Calculated properties

trigonal Sc₂O₂Se [P-3m1] / rVV10 / θD from the mean sound velocity 525.4 K
NaCa2AlS4 [I-42m] / HSE06 (remark: doubtful: it relaxed to a cell whose proportions differ from the given one's by over 8%) / θD from the mean sound velocity 218.8 K